| Formula | Space group | Functional | Mean electron effective mass [electron masses] |
|---|---|---|---|
| RbCrI3 | C2/c | r2SCAN+U+rVV10 | 3.90 |
| C8H9N3S | P2_1 | r2SCAN+rVV10 | 13.00 |
| Rb2SnO2S | Cmcm | r2SCAN meta-GGA | 0.40 |
| Cd2GeCl6 | P-31m | r2SCAN+rVV10 | 0.60 |
| Na4LaCe3S8 | R-3m | r2SCAN meta-GGA | 10.00 |
| NaBC | P-6m2 | r2SCAN meta-GGA | 0.36 |
| C30H28N2O4S4 | P-1 | r2SCAN+rVV10 | 3.30 |
| C12H10BiI3N2 | P-1 | r2SCAN+rVV10 | 4.10 |
| Ca2CuZn2As3 | P63/mmc | r2SCAN meta-GGA | 0.17 |
| copper(II) metaphosphate (CuP2O6) | C2/c | r2SCAN meta-GGA | 8.40 |
| copper tungsten selenide (Cu2WSe4) | I-42m | r2SCAN+rVV10 | 1.70 |
| LaAgSn2Te4 | P2/m | r2SCAN+rVV10 | 0.26 |
| K3AtBr2 | P-3m1 | r2SCAN+rVV10 | 0.35 |
| ordered Zr0.5Ti0.5O2 | P2/c | r2SCAN meta-GGA | 2.50 |
| Bi24O33(AsO4)2 | P222 | r2SCAN meta-GGA | 0.82 |
| HgNpGeI6 | P312 | r2SCAN+rVV10 | 18.00 |
| GdAgZnP2 | P3m1 | r2SCAN meta-GGA | 0.51 |
| BaMg2Sb2 | P-3m1 | r2SCAN+rVV10 | 0.36 |
| Na3Bi2PuS6 | C2/m | r2SCAN meta-GGA | 10.00 |
| Cs2VBr4 | I4/mmm | r2SCAN+U+rVV10 | 1.50 |
| Ba3SeS2 | C2/c | r2SCAN+rVV10 | 0.44 |
| MgSb2S4 | C2/m | r2SCAN+rVV10 | 0.37 |
| EuAl2Br8 | P2/c | r2SCAN+rVV10 | 0.47 |
| Na2Cd(SO4)2·2H2O | P21/c | r2SCAN meta-GGA | 0.58 |
| KNa2PuO5 | Immm | r2SCAN meta-GGA | 4.80 |
| Li2(BF4)F | I4_1/amd | r2SCAN meta-GGA | 0.72 |
| vanadyl arsenate (VO(AsO4)) | Cc | r2SCAN meta-GGA | 3.40 |
| NaBa3IrO6 | R-3c | r2SCAN meta-GGA | 7.40 |
| Cs3GeAsSe5 | P21/c | r2SCAN+rVV10 | 1.60 |
| KAc(CN2)2 | I422 | r2SCAN meta-GGA | 0.67 |
| Li3LuI6 | C2 | r2SCAN+rVV10 | 1.00 |
| CHKN2 | P212121 | r2SCAN+rVV10 | 0.64 |